Simulation summary

Q: What does r2SCAN+rVV10 give for cesium silver indium chloride double perovskite [Fm3̄m, cubic]?
A: The mean Bader charge on cesium atoms is 0.88 e, the mean Bader charge on silver atoms is 0.67 e, the mean Bader charge on indium atoms is 1.72 e and the mean Bader charge on chlorine atoms is -0.69 e.

Task: estimate the r²SCAN result for V₂Mn₂₁C₆ [P1, triclinic].
Answer: maximum ρλ over the transport axes 66.6 ×10⁻¹⁶ Ω m² and charge-current spin polarization P_j -11 %

Q: What does r²SCAN give for Sc₃Mg₃PdGe₂ [P6̄2m, hexagonal]?
A: The elastic constant C11 is 146 GPa, the elastic constant C12 is 41.6 GPa, the elastic constant C13 is 60.3 GPa, the elastic constant C33 is 131 GPa and the elastic constant C44 is 74.8 GPa.

Task: estimate the r²SCAN result for PaNpZr₂N₄ [P2/m, monoclinic].
Answer: net spin moment 0.00 Bohr magnetons per atom

Q: What does r²SCAN give for YPt₂ZnAl [I4̄m2, tetragonal]?
A: The shear modulus is 30.7 GPa, the elastic modulus (E) is 85.6 GPa, the Poisson's ratio σ is 0.39, the density ρ is 10.4 g/cm^3, the inverse volume compressibility is 130 GPa and the universal anisotropy index A^U is 0.77.

Task: estimate the r²SCAN result for ZrCoZnIn [F4̄3m, cubic].
Answer: bare plasma frequency ω_pl 1.93 eV, rms Fermi velocity ⟨v_F²⟩^(1/2) 3.05 ×10⁵ m/s and λ × ρ_0 42.8 ×10⁻¹⁶ Ω m²

Task: estimate the r²SCAN result for SrSc₄ [I4/mmm, tetragonal].
Answer: enthalpy of formation 0.17 eV atom⁻¹

Task: estimate the r²SCAN result for ScRh6P4 [P-6].
Answer: scandium 3d density of states at the Fermi energy per eV per scandium atom 0.51, rhodium 4d density of states at the Fermi energy per eV per rhodium atom 0.47 and phosphorus 3p density of states at the Fermi energy per eV per phosphorus atom 0.19